At the HSE06 hybrid DFT level, a neutral missing arsenic atom (site 6 of 6) in ordered Ga$_{0.5}$Al$_{0.5}$As (space group Pm) (48 atoms/cell) shows a computed largest eigenvalue gap in the neighborhood of the Fermi level of 0.891 eV and a computed energy separation between the highest filled and lowest empty states of 0.000 eV.
At the GGA-PBEsol level, an Y$_3$C$_2$(11$\bar{2}$0) slab (space group R$\bar{3}$m) (7.2 Å thick film) shows a DOS near E$_F$ (about ±0.2 eV) of 0.408 states/eV per atom.
According to GGA-PBEsol, Sc$_9$NbGe$_6$ (space group P$\bar{3}$1m) (two widely spaced dopants) has a pair association energy (negative favors association) of -0.286 eV.
At the HSE06 hybrid DFT level, Ni$_5$In$_2$Sn (space group Cmmm) shows an average volume per atom of 14.0 Å3/atom.
At the r2SCAN meta-GGA level, a Ru$_3$CuAl$_2$(11$\bar{2}$0) slab (space group P$\bar{3}$m1) (4.2 Å thick film) shows a WF of 4.63 eV.
At the GGA-PBEsol level, the (100) surface of Ti2NbC (space group C2/m) (9.9 Å film) shows a WF of 4.10 eV.
At the HSE06 hybrid DFT level, lithium substituting for magnesium (site 2 of 3) in ordered Mg$_{0.375}$Cd$_{0.125}$Zn$_{0.5}$S (space group Cm) (1 in every 6 substituted) shows a computed largest eigenvalue gap in the neighborhood of the Fermi level of 3.354 eV and a computed energy separation between the highest filled and lowest empty states of 0.000 eV.
At the r2SCAN meta-GGA level, Ba$_3$Pd$_2$PtMn$_3$Ga$_3$ (space group Cm) shows an average volume per atom of 24.9 Å3/atom.
According to HSE06 hybrid DFT, a (0001)-oriented film of Y$_4$Ru$_2$Ag (around 8 Å in thickness, indices relative to the ordered structure's axes, outermost Y exchanged for Gd) has a WF of 2.57 eV.
According to HSE06 hybrid DFT, arsenic substituting for selenium in MgCu$_2$SnSe$_4$ (space group I$\bar{4}$) (1 in every 16 substituted) has a computed largest eigenvalue gap in the neighborhood of the Fermi level of 0.695 eV and a computed energy separation between the highest filled and lowest empty states of 0.000 eV.
According to r2SCAN meta-GGA, Cu$_4$In$_3$Sn$_3$Bi$_2$ (space group Cm) has an a-axis lattice constant of 7.800 Å, a b-axis length of 4.502 Å, a unit-cell parameter c of 15.70 Å, a ρ$_{calc}$ of 8.380 g/cm3, an average distance from each atom to its closest neighbor of 2.752 Å and an average distance d$_{avg}$ from Bi to the 4 nearest atoms of 2.863 Å.
At the PBEsol+SOC level, K$_2$CoF$_6$ (space group Fm$\bar{3}$m) shows a DOS near E$_F$ (about ±0.4 eV) of 0.473 states/eV per atom, a largest on-site spin moment of 0.808 Bohr magnetons and a magnitude of the largest atomic orbital magnetic moment of 0.219 Bohr magnetons.
According to BLYP, aluminum substituting for cadmium (next to 1 S, 1 Se and 2 Te) in ordered CdS$_{0.25}$Se$_{0.5}$Te$_{0.25}$ (space group Pma2) (1 in every 16 substituted) (remark: doubtful: it includes the strain energy of another functional's geometry) has an energy of substitution of -0.22 eV.
According to r2SCAN meta-GGA, YAgS$_2$ (space group P3m1) has a computed largest eigenvalue gap in the neighborhood of the Fermi level of 2.508 eV and a computed energy separation between the highest filled and lowest empty states of 2.508 eV.
According to rev-vdW-DF2, arsenic substituting for selenium (site 2 of 2) in ordered WS$_{0.5}$SeTe$_{0.5}$ (space group P3m1) (1 in every 8 substituted) has an energy of substitution of 1.23 eV.
At the r2SCAN meta-GGA level, a Sc$_3$Pt$_3$CuGe$_2$(10$\bar{1}$0) slab (space group P$\bar{6}$2m) (11.4 Å thick film) shows a WF of 3.95 eV.
According to r2SCAN+SOC, Zr2Ta3C5 (space group R-3m) has a DOS near E$_F$ (about ±0.4 eV) of 0.265 states/eV per atom.
At the r2SCAN meta-GGA level, an ordered Sr$_{0.5}$Ca$_{0.5}$AgAs(11$\bar{2}$0) slab (space group P$\bar{3}$m1) (4.5 Å thick film) shows an average distance from each atom to its closest neighbor of 2.761 Å, a slab thickness between the outermost nuclei of 2.642 Å and a minimum nearest-neighbour distance of 2.647 Å.
According to r2SCAN meta-GGA, HfPo (space group P6$_3$/mmc) has an a-axis lattice constant of 3.758 Å, a unit-cell parameter c of 8.301 Å, a ρ$_{calc}$ of 12.68 g/cm3, an average distance from each atom to its closest neighbor of 3.002 Å and a minimum nearest-neighbour distance of 3.002 Å. When it is measured, a = 4.058, c = 6.717 Å (NiAs type, 298 K).
According to r2SCAN+D3(BJ), a LiTiSi$_2$O$_6$ pyroxene(001) slab (5.0 Å thick film) has a valence band maximum below the vacuum level of 5.87 eV.
At the DFT-LDA level, cubic TaC shows a DOS near E$_F$ (about ±0.4 eV) of 0.308 states/eV per atom.
According to GGA-PBEsol, Cs$_4$Sb$_2$O$_5$ (space group Cm) has an a-axis lattice constant of 10.57 Å, a b-axis length of 6.898 Å and a unit-cell parameter c of 8.128 Å.
According to HSE06 hybrid DFT, a neutral Cl interstitial in RbCdInCl6 (space group P312) (27-atom cell, from the pure elements) has a ΔE$_f$ of 1.03 eV.
According to MVS, a CrPd$_4$(110) slab (space group I4/m) (4.3 Å thick film) (remark: not the ground state) has a WF of 4.60 eV.